Simulation summary

CdMgSe₂ (space group P4̄m2), P atom occupying a Se lattice site (P_Se), 1-in-16 replacement by r2SCAN → ΔE_sub 2.85 eV